Calculated properties

Crystal, Symmetry, Case, Method, Result
ordered Zr2As0.25P0.75, "I4mm, tetragonal", -, DFT-PBEsol, formation energy -1.1 eV atom⁻¹
ordered Ti2Mo0.5W0.5C2, "Pm, monoclinic", "biaxial ε_∥ = -0.75%, (001) plane", optB86b-vdW, DOS near E_F (about ±0.2 eV) 0.343 states/eV per atom
ordered Sc0.5Al0.5N, "P4/mmm, tetragonal", "biaxial ε_∥ = +1.2%, (001) plane", DFT-r2SCAN, V/N 10 Å3/atom
SbGaSO6, "P312, trigonal", -, DFT-HSE06, computed E_g 2.7 eV